Q: What does r2SCAN+rVV10 give for initially bare rutile TiO2(110), after replacing 0.9 O per nm² by 2 Cl each (1.15 nm² cell) (remark: a rebuilt layer, which a real surface needn't reach; from a provisional projection; sensitive to the slab's thickness)?
A: The mean Cl-Ti ICOHP (added Cl bonded to 2 Ti) is -2.67 eV and the mean Cl-Ti bond order ICOBI (added Cl bonded to 2 Ti) is 0.44.